Calculated properties

[PBEsol ΔSCF on r2SCAN+rVV10 geometries] hydroxylated monoclinic ZrO2(-111), with 4.5 bridging OH per nm², surface Zr atom (bonded to 6 O, and to O of the adsorbate; 1.6 Å below the adsorbate-free surface's top heavy atom) beside intact adsorbed N2O, coverage 0.75 per nm² (remark: its lab check passed, but had no case like this; less sure for a transition metal in a compound): Zr 3d5/2 core-level shift with respect to the substrate line = -0.15 eV
[PBEsol ΔSCF on r2SCAN+rVV10 geometries] OH/NH-terminated β-Si3N4(0001) with 6.0 OH nm⁻² and 6.0 NH nm⁻², Zr atom (in C11H24N3Zr; bonded to 3 N and 5 C, and to O of the surface) of reacted ZrCp(NMe2)3 (turned into C11H24N3Zr (with H from the slab, on O)), at a coverage of 0.67/nm² (remark: not checked against measurements; the surface is metastable, as it has a lower form; other products may be lower; less sure for a transition metal in a compound): Zr 3d5/2 CLS relative to gas-phase ZrCp(NMe2)3 reference (Zr bonded to 3 N and 5 C) = 0.58 eV
[r2SCAN ΔSCF on r2SCAN+rVV10 geometries] amorphous HfO2 with 6.7 OH per nm², Zr atom (in C6H18N3Zr; bonded to 3 N, and to 3 O of the surface) of the adsorbed product of the step O-H* + Zr(NMe2)4 → O-Zr(NMe2)3* + HNMe2, coverage 0.84 per nm² (remark: not checked against measurements; one small patch, and a learned potential made the glass; the product may have lower forms; less sure for a transition metal in a compound): ΔE_B(Zr 3d5/2) vs. Zr bonded to 4 N in the free Zr(NMe2)4 molecule = -0.29 eV, initial-state part of the Zr 3d5/2 shift (relative to Zr bonded to 4 N in gaseous Zr(NMe2)4) = 0.56 eV, final-state (screening) part of the Zr 3d5/2 shift (relative to Zr bonded to 4 N in gaseous Zr(NMe2)4) = -0.85 eV
[r2SCAN ΔSCF on r2SCAN+rVV10 geometries] α-cristobalite SiO2 (101) with silanol number α_OH = 4.9 nm⁻² (single silanols), Zr atom (in C6H18N3O3Zr; bonded to 3 N, and to 2 O of the surface) of the adsorbed product of the step O-Zr(NMe2)3* + O3 → O-Zr(NMe2)2(NMeCH2-OOOH)* (earlier: Zr(NMe2)4 binds at O-H and loses NMe2 as HNMe2), at a coverage of 0.61/nm² (remark: not checked against measurements; the product may have lower forms; less sure for a transition metal in a compound): ΔE_B(Zr 3d5/2) vs. Zr bonded to 4 N in the free Zr(NMe2)4 molecule = 1.23 eV, initial-state part of the Zr 3d5/2 shift (relative to Zr bonded to 4 N in gaseous Zr(NMe2)4) = 1.64 eV, final-state (screening) part of the Zr 3d5/2 shift (relative to Zr bonded to 4 N in gaseous Zr(NMe2)4) = -0.41 eV